Relaxed structures from a DFT study of these cases, among others:
- the reaction 1/2 O2(g) → O(surface) on initially bare Si0.5Ge0.5(100), with buckled dimers (p(2×2)), after adsorbing 0.8 O per nm²
- the reaction O(g) → O(surface) on initially bare Si0.5Ge0.5(100), with buckled dimers (p(2×2)), after adsorbing 0.8 O per nm²
- the reaction H2O(g) → O(surface) + H2(g) on initially bare Si0.5Ge0.5(100), with buckled dimers (p(2×2)), after adsorbing 0.8 O per nm²
- the removal of one surface atom as Si(g) on initially bare Si0.5Ge0.5(100), with buckled dimers (p(2×2)), after adsorbing 0.8 O per nm²
- the removal of one surface atom as SiO(g) on initially bare Si0.5Ge0.5(100), with buckled dimers (p(2×2)), after adsorbing 0.8 O per nm²
- the removal of one surface atom as GeO(g) on initially bare Si0.5Ge0.5(100), with buckled dimers (p(2×2)), after adsorbing 0.8 O per nm²
- the removal of one surface atom as Si(g) on bare Si0.5Ge0.5(100), with buckled dimers (p(2×2))
- the removal of one surface atom as Ge(g) on bare Si0.5Ge0.5(100), with buckled dimers (p(2×2))

They can include metastable forms and reference structures, such as a clean host or a free molecule. Learned potentials proposed many of the starting structures, and made any amorphous part.

The surface at one coverage (Ge28H16OSi28), relaxed in r2SCAN+rVV10 with the first 32 atoms held:
73
Lattice="11.0667 0 0 0 11.0667 0 0 0 29" pbc="T T F"
H 3.598 0.842 2.015
H 9.121 0.841 2.005
H 4.704 1.916 2.021
H 10.257 1.954 2.036
H 0.807 3.582 2.037
H 6.372 3.599 2.016
H 1.93 4.685 2.029
H 7.483 4.721 2.046
H 9.133 6.326 2.044
H 3.584 6.371 2
H 4.724 7.489 2.036
H 10.237 7.505 2.044
H 0.831 9.102 2.049
H 6.342 9.119 2.042
H 1.928 10.234 2.016
H 7.467 10.225 2.018
Ge 2.767 0 2.959
Ge 8.3 0 2.959
Si 0 2.767 2.959
Ge 5.533 2.767 2.959
Ge 2.767 5.533 2.959
Si 8.3 5.533 2.959
Si 0 8.3 2.959
Si 5.533 8.3 2.959
Si 1.383 1.383 4.343
Ge 6.917 1.383 4.343
Si 4.15 4.15 4.343
Ge 9.683 4.15 4.343
Si 1.383 6.917 4.343
Si 6.917 6.917 4.343
Ge 4.15 9.683 4.343
Ge 9.683 9.683 4.343
Si 2.707 2.833 5.674
Si 0.044 5.518 5.697
Ge 5.542 5.517 5.729
Ge 2.757 8.269 5.749
Si 8.252 8.316 5.682
Si 5.539 11.062 5.705
Ge 0.007 0.034 5.766
Ge 8.359 2.708 5.795
Ge 4.098 1.405 6.967
Ge 9.652 6.9 6.971
Si 6.953 4.127 7.056
Si 1.349 4.151 7.149
Si 1.393 9.684 7.075
Ge 6.889 9.684 7.144
Ge 4.171 6.91 7.225
Si 9.736 1.363 7.263
Si 8.284 5.528 8.345
Ge 5.52 2.779 8.407
Ge 10.988 8.338 8.399
Si 2.783 11.059 8.352
Si 0.052 2.764 8.601
Ge 2.705 5.532 8.64
Si 5.554 8.312 8.612
Ge 8.313 11.029 8.645
Si 1.643 1.452 9.845
Si 7.016 6.874 9.821
Si 4.115 9.766 9.831
Ge 9.624 4.212 9.883
Ge 7.005 1.54 10.02
Ge 4.092 4.045 10.036
Ge 1.4 7.138 10.027
Si 9.519 9.405 9.96
Si 4.891 0.749 10.644
Si 6.212 4.852 10.618
Si 10.339 6.333 10.682
Si 1.073 10.513 10.832
O 10.544 10.262 10.979
Ge 7.907 3.329 11.537
Ge 8.56 7.788 11.486
Ge 2.604 8.802 11.537
Ge 3.208 2.282 11.569

The surface at one coverage (Ge28H16O2Si28), relaxed in r2SCAN+rVV10 with the first 32 atoms held:
74
Lattice="11.0667 0 0 0 11.0667 0 0 0 29" pbc="T T F"
H 3.598 0.842 2.015
H 9.121 0.841 2.005
H 4.704 1.916 2.021
H 10.257 1.954 2.036
H 0.807 3.582 2.037
H 6.372 3.599 2.016
H 1.93 4.685 2.029
H 7.483 4.721 2.046
H 9.133 6.326 2.044
H 3.584 6.371 2
H 4.724 7.489 2.036
H 10.237 7.505 2.044
H 0.831 9.102 2.049
H 6.342 9.119 2.042
H 1.928 10.234 2.016
H 7.467 10.225 2.018
Ge 2.767 0 2.959
Ge 8.3 0 2.959
Si 0 2.767 2.959
Ge 5.533 2.767 2.959
Ge 2.767 5.533 2.959
Si 8.3 5.533 2.959
Si 0 8.3 2.959
Si 5.533 8.3 2.959
Si 1.383 1.383 4.343
Ge 6.917 1.383 4.343
Si 4.15 4.15 4.343
Ge 9.683 4.15 4.343
Si 1.383 6.917 4.343
Si 6.917 6.917 4.343
Ge 4.15 9.683 4.343
Ge 9.683 9.683 4.343
Ge 8.389 2.677 5.748
Si 2.701 2.835 5.67
Si 0.012 5.537 5.725
Ge 5.556 5.525 5.736
Ge 2.8 8.25 5.748
Si 8.226 8.32 5.704
Si 5.529 11.063 5.707
Ge 0.016 0.029 5.758
Ge 4.063 1.378 6.963
Si 6.939 4.033 6.975
Ge 9.57 6.891 7.049
Si 1.421 9.674 7.027
Si 1.364 4.179 7.14
Si 9.77 1.395 7.241
Ge 6.903 9.736 7.18
Ge 4.229 6.932 7.28
Ge 5.496 2.735 8.348
Si 8.34 5.27 8.338
Ge 11.055 8.323 8.347
Si 2.714 0.004 8.373
Ge 8.347 0.051 8.644
Si 0.086 2.782 8.589
Ge 2.744 5.522 8.63
Si 5.503 8.476 8.695
O 7.098 5.853 9.396
Si 1.573 1.46 9.882
Ge 4.178 4.03 9.938
Si 9.785 9.652 9.893
Si 3.973 9.795 9.892
Ge 6.939 1.552 10.015
Ge 9.642 4.093 9.973
Ge 1.411 7.1 9.988
Si 6.896 7.362 10.291
Si 4.809 0.753 10.649
Si 10.339 6.297 10.577
Si 0.763 10.491 10.598
Si 6.236 4.92 10.753
O 6.054 6.448 11.411
Ge 8.901 8.02 11.439
Ge 3.19 2.346 11.518
Ge 2.357 8.873 11.523
Ge 7.882 3.266 11.618

The surface at one coverage (Ge28H16O4Si28), relaxed in r2SCAN+rVV10 with the first 32 atoms held:
76
Lattice="11.0667 0 0 0 11.0667 0 0 0 29" pbc="T T F"
H 3.598 0.842 2.015
H 9.121 0.841 2.005
H 4.704 1.916 2.021
H 10.257 1.954 2.036
H 0.807 3.582 2.037
H 6.372 3.599 2.016
H 1.93 4.685 2.029
H 7.483 4.721 2.046
H 9.133 6.326 2.044
H 3.584 6.371 2
H 4.724 7.489 2.036
H 10.237 7.505 2.044
H 0.831 9.102 2.049
H 6.342 9.119 2.042
H 1.928 10.234 2.016
H 7.467 10.225 2.018
Ge 2.767 0 2.959
Ge 8.3 0 2.959
Si 0 2.767 2.959
Ge 5.533 2.767 2.959
Ge 2.767 5.533 2.959
Si 8.3 5.533 2.959
Si 0 8.3 2.959
Si 5.533 8.3 2.959
Si 1.383 1.383 4.343
Ge 6.917 1.383 4.343
Si 4.15 4.15 4.343
Ge 9.683 4.15 4.343
Si 1.383 6.917 4.343
Si 6.917 6.917 4.343
Ge 4.15 9.683 4.343
Ge 9.683 9.683 4.343
Si 5.496 0.008 5.737
Si 2.701 2.811 5.696
Si 0.032 5.53 5.671
Ge 5.535 5.52 5.706
Ge 2.788 8.24 5.736
Si 8.241 8.332 5.668
Ge 0.033 0.035 5.786
Ge 8.393 2.705 5.804
Ge 9.63 6.898 6.933
Si 6.933 4.123 7.003
Ge 4.013 1.363 7.091
Si 1.346 4.19 7.11
Si 1.407 9.616 7.057
Ge 6.898 9.71 7.135
Ge 4.192 6.897 7.239
Si 9.805 1.387 7.306
Si 8.173 5.602 8.284
Ge 5.564 2.745 8.361
Ge 11.005 8.271 8.367
Si 2.847 10.804 8.463
Si 11.008 3.021 8.616
Ge 2.709 5.507 8.629
Si 5.599 8.309 8.605
Ge 8.364 11.033 8.615
O 1.759 0.309 9.69
Ge 9.457 4.345 9.809
Si 7.068 6.979 9.836
O 0.871 2.664 9.949
Ge 4.252 4.099 9.937
Si 9.582 9.4 9.892
Ge 7.05 1.537 9.956
Ge 1.415 7.08 10.028
Si 4.205 9.612 9.966
Si 4.989 0.67 10.628
Si 6.316 4.948 10.577
Si 10.304 6.39 10.651
Si 1.865 1.709 10.785
O 10.65 10.214 10.855
Si 1.157 10.386 11.123
Ge 7.902 3.338 11.53
Ge 8.592 7.896 11.482
Ge 2.674 8.574 11.618
Ge 3.834 2.462 11.747
O 1.222 0.741 11.957

The surface at one coverage (Ge28H16O8Si28), relaxed in r2SCAN+rVV10 with the first 32 atoms held:
80
Lattice="11.0667 0 0 0 11.0667 0 0 0 29" pbc="T T F"
H 3.598 0.842 2.015
H 9.121 0.841 2.005
H 4.704 1.916 2.021
H 10.257 1.954 2.036
H 0.807 3.582 2.037
H 6.372 3.599 2.016
H 1.93 4.685 2.029
H 7.483 4.721 2.046
H 9.133 6.326 2.044
H 3.584 6.371 2
H 4.724 7.489 2.036
H 10.237 7.505 2.044
H 0.831 9.102 2.049
H 6.342 9.119 2.042
H 1.928 10.234 2.016
H 7.467 10.225 2.018
Ge 2.767 0 2.959
Ge 8.3 0 2.959
Si 0 2.767 2.959
Ge 5.533 2.767 2.959
Ge 2.767 5.533 2.959
Si 8.3 5.533 2.959
Si 0 8.3 2.959
Si 5.533 8.3 2.959
Si 1.383 1.383 4.343
Ge 6.917 1.383 4.343
Si 4.15 4.15 4.343
Ge 9.683 4.15 4.343
Si 1.383 6.917 4.343
Si 6.917 6.917 4.343
Ge 4.15 9.683 4.343
Ge 9.683 9.683 4.343
Si 2.75 2.79 5.65
Si 5.562 0.001 5.684
Si 0.055 5.521 5.69
Ge 5.545 5.502 5.739
Si 8.263 8.329 5.665
Ge 11.056 0.025 5.799
Ge 8.327 2.734 5.826
Ge 2.711 8.286 5.751
Ge 9.667 6.937 6.949
Ge 4.186 1.423 6.985
Si 1.385 4.085 7.058
Si 1.319 9.632 7.146
Ge 6.928 9.734 7.11
Si 6.977 4.19 7.152
Ge 4.112 6.882 7.171
Si 9.712 1.389 7.287
Si 2.835 11.02 8.241
Si 8.393 5.588 8.402
Si 5.596 8.262 8.43
Ge 5.538 2.825 8.514
Ge 10.934 8.258 8.547
Si 0.055 2.821 8.557
Ge 2.615 5.492 8.566
Ge 8.288 0.024 8.727
Si 1.574 1.298 9.627
Si 4.086 9.566 9.605
Si 7.105 7.03 9.739
Ge 9.95 4.528 9.927
Ge 0.76 6.411 9.93
Ge 4.214 4.278 10.002
Si 9.289 9.293 10.012
Ge 7.188 1.829 10.137
O 3.077 8.503 10.291
O 0.776 0.057 10.386
O 8.153 8.167 10.398
O 4.837 10.491 10.773
Si 5.077 1.031 10.862
Si 6.139 5.419 11.243
Ge 3.103 2.34 11.258
Si 2.116 7.775 11.386
O 9.939 9.794 11.448
Ge 8.072 3.706 11.67
Si 0.391 10.319 11.736
O 1.309 9.025 12.088
O 3.058 6.958 12.409
Ge 4.051 5.442 12.694
O 0.566 0.352 12.929
Ge 1.289 1.973 13.189

The surface at one coverage (Ge28H16O8Si28), relaxed in r2SCAN+rVV10 with the first 32 atoms held:
80
Lattice="11.0667 0 0 0 11.0667 0 0 0 29" pbc="T T F"
H 3.598 0.842 2.015
H 9.121 0.841 2.005
H 4.704 1.916 2.021
H 10.257 1.954 2.036
H 0.807 3.582 2.037
H 6.372 3.599 2.016
H 1.93 4.685 2.029
H 7.483 4.721 2.046
H 9.133 6.326 2.044
H 3.584 6.371 2
H 4.724 7.489 2.036
H 10.237 7.505 2.044
H 0.831 9.102 2.049
H 6.342 9.119 2.042
H 1.928 10.234 2.016
H 7.467 10.225 2.018
Ge 2.767 0 2.959
Ge 8.3 0 2.959
Si 0 2.767 2.959
Ge 5.533 2.767 2.959
Ge 2.767 5.533 2.959
Si 8.3 5.533 2.959
Si 0 8.3 2.959
Si 5.533 8.3 2.959
Si 1.383 1.383 4.343
Ge 6.917 1.383 4.343
Si 4.15 4.15 4.343
Ge 9.683 4.15 4.343
Si 1.383 6.917 4.343
Si 6.917 6.917 4.343
Ge 4.15 9.683 4.343
Ge 9.683 9.683 4.343
Si 2.725 2.8 5.639
Si 0.042 5.53 5.678
Ge 5.542 5.542 5.727
Si 8.313 8.26 5.681
Si 5.529 11.041 5.693
Ge 8.333 2.732 5.786
Ge 2.692 8.364 5.784
Ge 0.032 11.062 5.807
Ge 4.05 1.344 6.975
Si 1.355 4.127 7.03
Ge 6.929 9.646 7.045
Si 6.96 4.174 7.079
Ge 9.743 6.908 7.065
Ge 4.16 7.002 7.148
Si 9.687 1.331 7.194
Si 1.388 9.736 7.317
Ge 5.536 2.713 8.304
Si 11.035 2.792 8.409
Ge 2.692 5.56 8.416
Si 8.294 5.557 8.421
Si 2.756 0.181 8.641
Si 5.552 8.393 8.555
Ge 8.292 10.979 8.581
Ge 0.016 8.229 8.665
Ge 4.292 4.234 9.699
Ge 9.678 4.161 9.841
Si 7.04 7.011 9.797
Si 4.584 10.224 9.795
Ge 6.497 1.011 9.872
Si 9.287 9.23 9.928
Si 1.37 1.721 9.957
Si 1.358 6.683 10.003
O 8.166 8.108 10.385
Ge 7.449 3.244 10.627
O 2.544 7.444 10.918
O 0.284 0.969 10.975
O 1.444 9.756 11.025
Si 5.991 5.21 11.17
Ge 2.141 3.654 11.267
O 4.072 9.621 11.251
O 9.875 9.865 11.324
Ge 0.179 5.224 11.554
Si 2.671 8.884 11.638
Si 0.212 10.588 11.684
Ge 4.438 3.356 12.097
O 2.525 8.83 13.248
O 0.409 10.628 13.288
Ge 1.463 9.697 14.417

The surface at one coverage (Ge28H16O12Si28), relaxed in r2SCAN+rVV10 with the first 32 atoms held:
84
Lattice="11.0667 0 0 0 11.0667 0 0 0 29" pbc="T T F"
H 3.598 0.842 2.015
H 9.121 0.841 2.005
H 4.704 1.916 2.021
H 10.257 1.954 2.036
H 0.807 3.582 2.037
H 6.372 3.599 2.016
H 1.93 4.685 2.029
H 7.483 4.721 2.046
H 9.133 6.326 2.044
H 3.584 6.371 2
H 4.724 7.489 2.036
H 10.237 7.505 2.044
H 0.831 9.102 2.049
H 6.342 9.119 2.042
H 1.928 10.234 2.016
H 7.467 10.225 2.018
Ge 2.767 0 2.959
Ge 8.3 0 2.959
Si 0 2.767 2.959
Ge 5.533 2.767 2.959
Ge 2.767 5.533 2.959
Si 8.3 5.533 2.959
Si 0 8.3 2.959
Si 5.533 8.3 2.959
Si 1.383 1.383 4.343
Ge 6.917 1.383 4.343
Si 4.15 4.15 4.343
Ge 9.683 4.15 4.343
Si 1.383 6.917 4.343
Si 6.917 6.917 4.343
Ge 4.15 9.683 4.343
Ge 9.683 9.683 4.343
Si 2.716 2.816 5.609
Si 5.505 0.031 5.706
Si 0.046 5.528 5.661
Ge 5.573 5.485 5.707
Si 8.221 8.331 5.708
Ge 8.393 2.654 5.766
Ge 2.729 8.327 5.793
Ge 0.062 11.047 5.857
Ge 9.739 6.971 6.949
Ge 4.128 1.521 6.979
Si 1.312 4.054 7.011
Si 7.062 4.136 6.996
Ge 4.114 6.817 7.133
Ge 6.785 9.701 7.168
Si 9.693 1.297 7.286
Si 1.52 9.76 7.346
Si 8.459 5.492 8.249
Ge 5.725 2.767 8.343
Si 10.988 2.85 8.519
Ge 2.581 5.441 8.462
Si 5.18 8.421 8.506
Si 2.835 0.4 8.603
Ge 0.025 8.208 8.57
Ge 8.253 10.978 8.711
O 7.304 6.427 8.985
O 3.747 9 9.121
Ge 4.308 4.252 9.695
Si 1.408 1.733 9.934
Ge 9.806 4.43 9.886
Ge 0.77 6.213 9.963
O 5.912 8.259 9.974
Si 9.468 9.268 9.967
Ge 6.819 1.427 10.056
Si 7.145 7.29 10.333
Si 4.521 0.613 10.485
O 8.46 8.156 10.645
Si 3.362 9.13 10.706
O 1.793 9.553 10.722
O 0.667 0.82 11.116
Ge 3.246 2.547 11.206
O 10.262 9.786 11.296
Si 6.136 4.769 11.401
O 3.467 7.696 11.442
O 4.268 10.293 11.397
Ge 8.03 3.141 11.618
O 6.741 6.305 11.555
Si 0.677 10.347 11.604
Si 2.291 6.613 11.859
Ge 3.854 4.636 12.285
O 1.541 7.245 13.166
O 0.998 10.063 13.165
Ge 1.09 8.625 14.25

The surface at one coverage (Ge28H16O16Si28), relaxed in r2SCAN+rVV10 with the first 32 atoms held:
88
Lattice="11.0667 0 0 0 11.0667 0 0 0 29" pbc="T T F"
H 3.598 0.842 2.015
H 9.121 0.841 2.005
H 4.704 1.916 2.021
H 10.257 1.954 2.036
H 0.807 3.582 2.037
H 6.372 3.599 2.016
H 1.93 4.685 2.029
H 7.483 4.721 2.046
H 9.133 6.326 2.044
H 3.584 6.371 2
H 4.724 7.489 2.036
H 10.237 7.505 2.044
H 0.831 9.102 2.049
H 6.342 9.119 2.042
H 1.928 10.234 2.016
H 7.467 10.225 2.018
Ge 2.767 0 2.959
Ge 8.3 0 2.959
Si 0 2.767 2.959
Ge 5.533 2.767 2.959
Ge 2.767 5.533 2.959
Si 8.3 5.533 2.959
Si 0 8.3 2.959
Si 5.533 8.3 2.959
Si 1.383 1.383 4.343
Ge 6.917 1.383 4.343
Si 4.15 4.15 4.343
Ge 9.683 4.15 4.343
Si 1.383 6.917 4.343
Si 6.917 6.917 4.343
Ge 4.15 9.683 4.343
Ge 9.683 9.683 4.343
Si 5.556 0.001 5.67
Si 2.748 2.775 5.677
Si 0.076 5.466 5.717
Ge 5.515 5.545 5.731
Ge 2.72 8.283 5.726
Si 8.235 8.322 5.695
Ge 0.023 0.052 5.797
Ge 8.336 2.742 5.785
Ge 9.666 6.884 6.949
Ge 4.174 1.368 6.985
Si 6.899 4.131 7.053
Si 1.393 9.652 7.121
Ge 6.904 9.773 7.136
Si 9.762 1.465 7.244
Si 1.395 4.045 7.157
Ge 4.057 6.9 7.2
Si 2.758 0.058 8.334
Ge 5.531 2.776 8.431
Si 8.149 5.586 8.365
Ge 11.042 8.241 8.422
Si 5.398 8.415 8.449
Ge 8.409 0.084 8.618
Ge 2.698 5.412 8.645
Si 10.907 3.01 8.674
O 1.759 1.165 8.99
Si 6.979 7.207 9.522
Si 9.385 9.269 9.746
O 3.466 10.59 9.697
Ge 9.989 4.901 9.802
Ge 7.126 1.698 9.915
Ge 0.953 6.596 9.93
O 8.116 8.287 9.898
Ge 4.261 4.077 10.009
O 0.16 2.439 10.222
Si 4.407 9.431 10.323
Si 1.276 1.3 10.552
Ge 7.975 3.888 10.802
O 6.385 6.721 10.97
O 0.614 10.974 11.03
O 3.444 8.4 11.131
Si 5.898 5.212 11.347
O 9.864 9.219 11.309
O 5.474 10.177 11.306
O 2.351 1.681 11.65
Si 6.137 0.556 11.768
Si 2.145 7.642 11.787
Si 0.035 9.927 12.116
Ge 3.67 2.798 12.178
O 5.039 1.556 12.402
O 1.17 8.795 12.46
O 7.462 0.218 12.672
O 2.669 6.457 12.731
O 5.328 5.266 12.851
O 10.282 10.581 13.343
Ge 8.502 10.002 13.46
Ge 3.694 5.239 13.741

The surface at one coverage (Ge28H16O16Si28), relaxed in r2SCAN+rVV10 with the first 32 atoms held:
88
Lattice="11.0667 0 0 0 11.0667 0 0 0 29" pbc="T T F"
H 3.598 0.842 2.015
H 9.121 0.841 2.005
H 4.704 1.916 2.021
H 10.257 1.954 2.036
H 0.807 3.582 2.037
H 6.372 3.599 2.016
H 1.93 4.685 2.029
H 7.483 4.721 2.046
H 9.133 6.326 2.044
H 3.584 6.371 2
H 4.724 7.489 2.036
H 10.237 7.505 2.044
H 0.831 9.102 2.049
H 6.342 9.119 2.042
H 1.928 10.234 2.016
H 7.467 10.225 2.018
Ge 2.767 0 2.959
Ge 8.3 0 2.959
Si 0 2.767 2.959
Ge 5.533 2.767 2.959
Ge 2.767 5.533 2.959
Si 8.3 5.533 2.959
Si 0 8.3 2.959
Si 5.533 8.3 2.959
Si 1.383 1.383 4.343
Ge 6.917 1.383 4.343
Si 4.15 4.15 4.343
Ge 9.683 4.15 4.343
Si 1.383 6.917 4.343
Si 6.917 6.917 4.343
Ge 4.15 9.683 4.343
Ge 9.683 9.683 4.343
Si 2.711 2.836 5.632
Si 0.09 5.539 5.619
Ge 5.548 5.52 5.735
Ge 2.725 8.267 5.737
Si 8.218 8.337 5.719
Si 5.515 0.034 5.751
Ge 8.318 2.697 5.768
Ge 0.025 11.064 5.864
Ge 9.698 6.88 6.887
Ge 4.188 1.602 7.003
Si 1.336 4.13 7.041
Si 7.013 4.194 7.078
Ge 4.106 6.881 7.173
Si 1.326 9.477 7.216
Ge 6.855 9.735 7.228
Si 9.675 1.389 7.273
Si 8.851 5.096 8.141
Si 10.519 3.36 8.282
O 2.304 10.283 8.255
Ge 5.824 2.748 8.476
Ge 2.802 5.328 8.561
Ge 0.01 7.941 8.559
Si 5.472 8.244 8.551
Si 2.932 0.634 8.7
Ge 8.416 10.979 8.752
O 6.603 7.269 9.208
O 1.752 1.502 9.432
O 8.643 5.752 9.66
O 4.121 0.385 9.768
O 4.544 8.816 9.757
Ge 4.464 4.157 9.975
Ge 0.955 6.002 10.006
Si 9.707 9.255 9.957
Ge 7.15 1.521 10.169
Si 7.749 6.944 10.292
Ge 10.727 3.759 10.645
O 8.598 8.263 10.679
Si 1.431 2.071 10.962
O 2.355 9.701 11.043
Si 5.01 0.777 11.092
O 10.706 9.784 11.131
Si 3.915 9.241 11.187
O 1.646 6.679 11.544
Si 6.494 4.758 11.604
O 7.056 6.313 11.618
Ge 3.602 2.631 11.79
Ge 8.342 3.033 11.834
Si 1.03 10.209 11.848
O 1.007 0.771 11.878
O 4.829 10.408 11.901
O 3.965 7.925 12.133
Si 2.897 6.769 12.547
Ge 4.335 4.768 12.582
O 1.079 9.584 13.335
O 2.315 7.121 14.025
Ge 1.252 8.423 14.688

The surface at one coverage (Ge28H16O24Si28), relaxed in r2SCAN+rVV10 with the first 32 atoms held:
96
Lattice="11.0667 0 0 0 11.0667 0 0 0 29" pbc="T T F"
H 3.598 0.842 2.015
H 9.121 0.841 2.005
H 4.704 1.916 2.021
H 10.257 1.954 2.036
H 0.807 3.582 2.037
H 6.372 3.599 2.016
H 1.93 4.685 2.029
H 7.483 4.721 2.046
H 9.133 6.326 2.044
H 3.584 6.371 2
H 4.724 7.489 2.036
H 10.237 7.505 2.044
H 0.831 9.102 2.049
H 6.342 9.119 2.042
H 1.928 10.234 2.016
H 7.467 10.225 2.018
Ge 2.767 0 2.959
Ge 8.3 0 2.959
Si 0 2.767 2.959
Ge 5.533 2.767 2.959
Ge 2.767 5.533 2.959
Si 8.3 5.533 2.959
Si 0 8.3 2.959
Si 5.533 8.3 2.959
Si 1.383 1.383 4.343
Ge 6.917 1.383 4.343
Si 4.15 4.15 4.343
Ge 9.683 4.15 4.343
Si 1.383 6.917 4.343
Si 6.917 6.917 4.343
Ge 4.15 9.683 4.343
Ge 9.683 9.683 4.343
Si 2.807 2.76 5.609
Si 11.064 5.563 5.681
Si 8.233 8.333 5.671
Si 5.577 10.998 5.734
Ge 8.348 2.706 5.796
Ge 5.542 5.56 5.767
Ge 2.695 8.316 5.799
Ge 0.015 11.027 5.801
Si 1.625 4.341 6.818
Ge 4.232 1.44 6.994
Ge 9.632 6.948 6.995
Si 6.966 4.149 7.067
Si 9.655 1.25 7.216
Ge 4.129 6.987 7.25
Ge 6.717 9.447 7.17
Si 1.222 9.542 7.277
Si 8.445 5.404 8.302
Ge 5.608 2.814 8.447
O 1.964 10.512 8.377
Ge 8.215 10.877 8.526
Si 2.661 0.879 8.626
O 1.544 2.084 8.571
Ge 2.658 5.428 8.586
Ge 10.926 8.133 8.681
Si 10.996 2.227 8.904
Si 4.715 8.486 9.076
O 4.869 10.135 9.213
O 7.513 6.136 9.423
Ge 10.152 4.373 9.595
O 3.232 8.296 9.836
Ge 7.068 1.496 9.892
Ge 4.085 3.977 9.953
Ge 0.792 6.204 9.957
Si 9.345 9.369 9.997
O 3.313 0.894 10.136
O 5.732 7.874 10.166
O 10.818 1.325 10.263
Si 7.129 7.204 10.561
O 8.274 8.324 10.628
Si 4.569 10.988 10.583
O 5.258 4.981 10.882
O 5.862 0.739 11.059
Ge 8.534 3.151 11.174
Si 2.869 8.868 11.314
O 1.424 9.581 11.269
O 9.949 10.024 11.351
O 4.004 9.966 11.721
Si -0.001 1.815 11.821
O 1.153 2.942 11.797
Ge 2.924 3.153 12.025
O 7.003 6.493 12.006
Si 6.22 5.062 12.177
Si 1.733 6.358 12.198
Si 0.224 10.061 12.246
O 7.348 3.901 12.254
O 9.649 2.385 12.357
O 2.756 7.632 12.352
O 2.689 5.068 12.529
O 0.471 0.531 12.688
O 0.536 6.44 13.283
O 0.083 9.122 13.54
O 5.37 5.017 13.554
Ge 3.768 4.512 14.153
Ge 10.577 7.575 14.231
